Computed values

## freestanding (-101)-oriented monoclinic ZrO2 (P21/c) thin film with a thickness of 8 cation layers, each surface carrying 1 added HF per 35 Å²
r2SCAN+rVV10 results
remark: not checked against measurements
effective coordination number in cation layer 1 (counted from the surface, mean of both faces): 5.6
effective coordination number in cation layer 2 (counted from the surface, mean of both faces): 6.7
effective coordination number in cation layer 3 (counted from the surface, mean of both faces): 6.7
effective coordination number in cation layer 4 (counted from the surface, mean of both faces): 6.7